Simulation summary

## Sr₂YMoO₆ (space group C2/m)
r2SCAN+U results
bulk modulus divided by modulus of rigidity: 2.36
longitudinal wave velocity: 6.50 km s⁻¹
transverse acoustic velocity: 3.38 km s⁻¹
Debye sound velocity vD: 3.78 km s⁻¹
Debye temp.: 468 K
theoretical minimum κL: 1.3 W/m·K

## Er6Zn23 (space group Fm-3m)
r2SCAN results
remark: metallic, and in good metals electrons carry most of the heat
bulk modulus divided by modulus of rigidity: 1.77
longitudinal wave velocity: 4.25 km s⁻¹
transverse acoustic velocity: 2.41 km s⁻¹
Debye sound velocity vD: 2.68 km s⁻¹
Debye temp.: 312 K
theoretical minimum κL: 0.77 W/m·K

## C₁₀H₁₀O₂S₂ (space group C2/c)
r2SCAN+rVV10 results
bulk modulus divided by modulus of rigidity: 2.24
longitudinal wave velocity: 3.67 km s⁻¹
transverse acoustic velocity: 1.94 km s⁻¹
Debye sound velocity vD: 2.17 km s⁻¹
Debye temp.: 299 K
theoretical minimum κL: 0.90 W/m·K

## Sc4SnS2 (space group Cmcm)
r2SCAN results
remark: metallic, and in good metals electrons carry most of the heat
bulk modulus divided by modulus of rigidity: 1.97
longitudinal wave velocity: 5.97 km s⁻¹
transverse acoustic velocity: 3.29 km s⁻¹
Debye sound velocity vD: 3.67 km s⁻¹
Debye temp.: 399 K
theoretical minimum κL: 0.93 W/m·K

## Eu₂PdH₄ (space group Pnma)
r2SCAN results
bulk modulus divided by modulus of rigidity: 1.90
longitudinal wave velocity: 3.59 km s⁻¹
transverse acoustic velocity: 2.00 km s⁻¹
Debye sound velocity vD: 2.23 km s⁻¹
Debye temp.: 278 K
theoretical minimum κL: 0.74 W/m·K

## BaAg₅Ga₂ (space group Immm)
r2SCAN results
remark: metallic, and in good metals electrons carry most of the heat
bulk modulus divided by modulus of rigidity: 3.34
longitudinal wave velocity: 3.35 km s⁻¹
transverse acoustic velocity: 1.55 km s⁻¹
Debye sound velocity vD: 1.75 km s⁻¹
Debye temp.: 187 K
theoretical minimum κL: 0.47 W/m·K

## Cu2AuZn8 (space group Imm2)
r2SCAN results
remark: metallic, and in good metals electrons carry most of the heat
bulk modulus divided by modulus of rigidity: 2.53
longitudinal wave velocity: 4.29 km s⁻¹
transverse acoustic velocity: 2.18 km s⁻¹
Debye sound velocity vD: 2.45 km s⁻¹
Debye temp.: 301 K
theoretical minimum κL: 0.82 W/m·K

## C₁₀H₁₂BrNO₃ (space group P2₁)
r2SCAN+rVV10 results
bulk modulus divided by modulus of rigidity: 2.13
longitudinal wave velocity: 3.48 km s⁻¹
transverse acoustic velocity: 1.87 km s⁻¹
Debye sound velocity vD: 2.09 km s⁻¹
Debye temp.: 293 K
theoretical minimum κL: 0.89 W/m·K

## MoCrSi4 (space group P4/mmm)
r2SCAN results
remark: metallic, and in good metals electrons carry most of the heat
bulk modulus divided by modulus of rigidity: 1.12
longitudinal wave velocity: 9.06 km s⁻¹
transverse acoustic velocity: 5.78 km s⁻¹
Debye sound velocity vD: 6.35 km s⁻¹
Debye temp.: 814 K
theoretical minimum κL: 2.1 W/m·K

## C₂H₈ClN₅O (space group P-1)
r2SCAN+rVV10 results
bulk modulus divided by modulus of rigidity: 2.80
longitudinal wave velocity: 4.10 km s⁻¹
transverse acoustic velocity: 2.02 km s⁻¹
Debye sound velocity vD: 2.26 km s⁻¹
Debye temp.: 322 K
theoretical minimum κL: 1.0 W/m·K

## ordered Rb₀.₅Li₀.₅Cl (space group Cmcm)
r2SCAN+rVV10 results
bulk modulus divided by modulus of rigidity: 2.12
longitudinal wave velocity: 3.75 km s⁻¹
transverse acoustic velocity: 2.02 km s⁻¹
Debye sound velocity vD: 2.25 km s⁻¹
Debye temp.: 226 K
theoretical minimum κL: 0.49 W/m·K

## Ba₅Bi₂O₂ (space group P4/mmm)
r2SCAN+rVV10 results
bulk modulus divided by modulus of rigidity: 2.32
longitudinal wave velocity: 3.20 km s⁻¹
transverse acoustic velocity: 1.68 km s⁻¹
Debye sound velocity vD: 1.88 km s⁻¹
Debye temp.: 173 K
theoretical minimum κL: 0.35 W/m·K

## ScIrSi₂ (space group Pnma)
r2SCAN results
remark: metallic, and in good metals electrons carry most of the heat
bulk modulus divided by modulus of rigidity: 1.57
longitudinal wave velocity: 6.09 km s⁻¹
transverse acoustic velocity: 3.57 km s⁻¹
Debye sound velocity vD: 3.96 km s⁻¹
Debye temp.: 476 K
theoretical minimum κL: 1.2 W/m·K

## Fe₃IrAl₄ (space group Pmmm)
r2SCAN results
remark: metallic, and in good metals electrons carry most of the heat
bulk modulus divided by modulus of rigidity: 1.81
longitudinal wave velocity: 5.59 km s⁻¹
transverse acoustic velocity: 3.15 km s⁻¹
Debye sound velocity vD: 3.50 km s⁻¹
Debye temp.: 446 K
theoretical minimum κL: 1.2 W/m·K

## MnSb2O6Se (space group C2/c)
r2SCAN+U results
bulk modulus divided by modulus of rigidity: 1.77
longitudinal wave velocity: 3.48 km s⁻¹
transverse acoustic velocity: 1.97 km s⁻¹
Debye sound velocity vD: 2.19 km s⁻¹
Debye temp.: 264 K
theoretical minimum κL: 0.68 W/m·K

## Zr2NiPd (space group Amm2)
r2SCAN results
remark: metallic, and in good metals electrons carry most of the heat
bulk modulus divided by modulus of rigidity: 3.83
longitudinal wave velocity: 4.97 km s⁻¹
transverse acoustic velocity: 2.19 km s⁻¹
Debye sound velocity vD: 2.47 km s⁻¹
Debye temp.: 281 K
theoretical minimum κL: 0.76 W/m·K